With SCAN, we obtain for ordered IrPtGe$_{0.5}$Si$_{1.5}$ in No. 6 an electronic DOS in a window of about ±0.4 eV centered on the Fermi energy of 0.142 states/eV per atom.

Calculations on a 2D sheet of 3R-MoSe$_{2}$ in No. 160 (1-layer slab) with TPSS yield an E$_{vac}$ − E$_{VBM}$ of 5.4 eV.

With WC, we obtain for the (11$\bar{2}$0) surface of TlInS$_{2}$-II (t$_{film}$ = 3.8 Å) an E$_{vac}$ − E$_{VBM}$ of 5.7 eV.

Calculations on a Hf substitutional on In (Hf$_\text{In}$) (site 1 of 2) in ordered In$_{0.5}$Ga$_{0.5}$P in No. 8 (11.1% Hf-doped) with DFT (PBE) (remark: doubtful: the moment doesn't fit the electron count, so bands are partly filled on this k-mesh) yield a net spin magnetisation per cell of 0.750 μB and a maximum atom-resolved spin moment of 0.251 μB.